Formula; Symmetry; Case; Method; Remark; ⁸⁹Y HFC principal value (smallest in magnitude) [MHz]; ⁸⁹Y hyperfine A-tensor eigenvalue of second-largest magnitude [MHz]; Largest-magnitude principal component of A(⁸⁹Y) [MHz]
cubic Y2O3; Ia-3; Ge on Y's site next to N on O's site, charge -1, spin 1/2, on the Y site with 6 O at a mean 2.28 Å, about C1 symmetry, nucleus: Y with 5 O at 2.24 to 2.35 Å and 1 N at 2.30 Å, 3.64 Å from the atom with the most spin; HSE; "this charge is never the stable one; the isotropic part lacks core polarization"; -13.9; -14.0; -17.1